formula  system  method  remark  ε(+1/0) − E<sub>VBM</sub>, Si [eV]
a regular Si-Si bond with added O near the interface of SiO2 on Si(001) (model 3)  1.6 Å into the Si from interface 1  TASK  one site in one model; one charge is only metastable; the same calculation in HSE06 missed its lab check  -1.82